First-principles data

With transition-state theory on r2SCAN+rVV10, we obtain for (benzene)(1,3-cyclohexadiene)ruthenium adsorbed on amorphous SiO2 with 4.1 OH per nm² (1.45 nm² cell) (remark: not checked against measurements; one patch of a glass that a learned potential made; the slab has a lower form) an Arrhenius parameter E_a of molecular desorption at 250 °C of 0.95 eV, a log10 of the pre-exponential for desorption of the adsorbed molecule without reaction, in s⁻¹, at 250 °C of 17.9, a log10 of the rate constant for non-dissociative desorption in s⁻¹ at 150 °C of 6.6, a log10 of the rate constant for non-dissociative desorption in s⁻¹ at 250 °C of 8.8, a log10 of the rate constant for non-dissociative desorption in s⁻¹ at 350 °C of 10.2 and a log10 of the rate constant for non-dissociative desorption in s⁻¹ at 450 °C of 11.2.